Simulation summary

At the r²SCAN+rVV10 level, the band of the rock of CH2 bonded to C and N (mixed with the rock of CH3 bonded to C; 3 modes per cell) at the reacting site after the step Si-H* + Hf(NEtMe)4 → Si-Hf(NEtMe)3* + HNEtMe on Si(100)-(2×1), with one H on each dimer atom (1.2 nm² cell) (remark: the product may have lower forms) shows a harmonic vibrational frequency of the band's lowest mode of 789 cm⁻¹ and a ν̃_harm of the band's highest-wavenumber component of 797 cm⁻¹.
According to r²SCAN+rVV10, the band of the bend of OH bonded to Si (mixed with the Si-O stretch of OH bonded to Si; 3 modes per cell) at the reacting site after the step O-H* + O-HfCl3* → (O)2HfCl2* + HCl (earlier: HfCl4 binds at O-H and loses Cl as HCl) on amorphous SiO₂ surface model (OH coverage = 4.1 nm⁻²) (1.5 nm² cell) (remark: such values missed their lab check in r2SCAN+rVV10; one small patch, and a learned potential made the glass; the product may have lower forms; less sure, as it couples to atoms that were held) has a harmonic vibrational frequency of the band's lowest mode of 856 cm⁻¹, a ν̃_harm of the band's highest-wavenumber component of 898 cm⁻¹, a harmonic vibrational frequency for an electric field normal to the surface of 867 cm⁻¹ and a harmonic wavenumber for an electric field parallel to the surface of 883 cm⁻¹.